compound & space group & system & functional & Mössbauer quadrupole splitting of iridium [mm/s] & V_zz at the Ir nucleus [×10²¹ V/m²] & EFG asymmetry parameter η at the Ir site \\
\hline
Ca2VIr3 & P63/mmc, no. 194 & Ir-193 Mossbauer data & r2SCAN meta-GGA & 5.63 & 35.3 & 0.46 \\